DFT results

With PBEsol, we obtain for Mg$_4$Pt$_2$GaSi [P$\bar{6}$m2] a second-order elastic constant C$_{33}$ of 163.2 GPa, a second-order elastic constant C$_{44}$ of 56.87 GPa, a ν (Hill average) of 0.248, a polycrystalline P-wave velocity of 5.099 km/s, a v$_t$ (polycrystal) of 2.950 km/s and a Debye temperature from elastic constants of 378.1 K.
With PBEsol, we obtain for Fr$_2$HCl [R$\bar{3}$m] a second-order elastic constant C$_{33}$ of 17.91 GPa, a second-order elastic constant C$_{44}$ of 9.82 GPa, a ν (Hill average) of 0.256, a polycrystalline P-wave velocity of 1.916 km/s, a v$_t$ (polycrystal) of 1.097 km/s and a Debye temperature from elastic constants of 107.9 K.
With PBEsol, we obtain for Zr3Ir2AuAl3 [P-62m] a second-order elastic constant C$_{33}$ of 184.1 GPa, a second-order elastic constant C$_{44}$ of 96.58 GPa, a ν (Hill average) of 0.316, a polycrystalline P-wave velocity of 5.105 km/s, a v$_t$ (polycrystal) of 2.647 km/s and a Debye temperature from elastic constants of 340.5 K.
Calculations on Ni9Si2Sb [P4/mmm] with HISS yield a second-order elastic constant C$_{33}$ of 333.8 GPa, a second-order elastic constant C$_{44}$ of 124.5 GPa and a ν (Hill average) of 0.303.
Calculations on Mg4Au2Sn [R-3m] with PBEsol yield a second-order elastic constant C$_{33}$ of 77.11 GPa, a second-order elastic constant C$_{44}$ of 20.00 GPa, a ν (Hill average) of 0.377, a polycrystalline P-wave velocity of 3.424 km/s, a v$_t$ (polycrystal) of 1.523 km/s and a Debye temperature from elastic constants of 186.7 K.
Calculations on TiVMo$_2$N$_4$ [P$\bar{6}$m2] with PBEsol yield a second-order elastic constant C$_{33}$ of 846.0 GPa, a second-order elastic constant C$_{44}$ of 268.5 GPa, a ν (Hill average) of 0.208, a polycrystalline P-wave velocity of 9.462 km/s, a v$_t$ (polycrystal) of 5.743 km/s and a Debye temperature from elastic constants of 897.5 K.
With r²SCAN, we obtain for Pt2Si [I4/mmm] a second-order elastic constant C$_{33}$ of 288.4 GPa, a second-order elastic constant C$_{44}$ of 66.39 GPa, a ν (Hill average) of 0.344, a polycrystalline P-wave velocity of 4.722 km/s, a v$_t$ (polycrystal) of 2.302 km/s and a Debye temperature from elastic constants of 309.1 K.
Calculations on HfZrN$_2$O [I4mm] with PBEsol yield a second-order elastic constant C$_{33}$ of 273.1 GPa, a second-order elastic constant C$_{44}$ of 19.29 GPa, a ν (Hill average) of 0.383, a polycrystalline P-wave velocity of 5.984 km/s, a v$_t$ (polycrystal) of 2.607 km/s and a Debye temperature from elastic constants of 338.8 K.
Calculations on CaYS$_2$ [P6$_3$/mmc] with PBEsol yield a second-order elastic constant C$_{33}$ of 142.6 GPa, a second-order elastic constant C$_{44}$ of 52.04 GPa, a ν (Hill average) of 0.248, a polycrystalline P-wave velocity of 6.116 km/s, a v$_t$ (polycrystal) of 3.539 km/s and a Debye temperature from elastic constants of 422.0 K.
Calculations on BaZn$_2$AlGe [I4mm] with PBEsol yield a second-order elastic constant C$_{33}$ of 93.00 GPa, a second-order elastic constant C$_{44}$ of 49.90 GPa, a ν (Hill average) of 0.238, a polycrystalline P-wave velocity of 4.327 km/s, a v$_t$ (polycrystal) of 2.538 km/s and a Debye temperature from elastic constants of 302.4 K.
Calculations on ZrTi$_2$MoGe$_2$ [P4mm] with PBEsol yield a second-order elastic constant C$_{33}$ of 308.5 GPa, a second-order elastic constant C$_{44}$ of 74.72 GPa, a ν (Hill average) of 0.308, a polycrystalline P-wave velocity of 5.895 km/s, a v$_t$ (polycrystal) of 3.105 km/s and a Debye temperature from elastic constants of 408.2 K.
Calculations on Ta3Au2 [I4/mmm] with PBEsol yield a second-order elastic constant C$_{33}$ of 314.0 GPa, a second-order elastic constant C$_{44}$ of 94.32 GPa, a ν (Hill average) of 0.340, a polycrystalline P-wave velocity of 4.208 km/s, a v$_t$ (polycrystal) of 2.074 km/s and a Debye temperature from elastic constants of 268.4 K.
With PBEsol, we obtain for SrCu$_4$Ga$_4$ [I4/m] a second-order elastic constant C$_{33}$ of 197.9 GPa, a second-order elastic constant C$_{44}$ of 28.09 GPa and a ν (Hill average) of 0.323.
Calculations on MgAuP [P3m1] with PBEsol yield a second-order elastic constant C$_{33}$ of 160.0 GPa, a second-order elastic constant C$_{44}$ of 7.14 GPa and a ν (Hill average) of 0.388.
Calculations on Ba$_2$Zn$_2$SiSn [P$\bar{6}$m2] with PBEsol yield a second-order elastic constant C$_{33}$ of 62.56 GPa, a second-order elastic constant C$_{44}$ of 28.60 GPa, a ν (Hill average) of 0.240, a polycrystalline P-wave velocity of 3.882 km/s, a v$_t$ (polycrystal) of 2.270 km/s and a Debye temperature from elastic constants of 246.1 K.
With PBEsol, we obtain for Hf$_3$RuCu$_2$ [P4/mmm] a second-order elastic constant C$_{33}$ of 202.6 GPa, a second-order elastic constant C$_{44}$ of 63.79 GPa, a ν (Hill average) of 0.347, a polycrystalline P-wave velocity of 4.274 km/s, a v$_t$ (polycrystal) of 2.071 km/s and a Debye temperature from elastic constants of 272.8 K.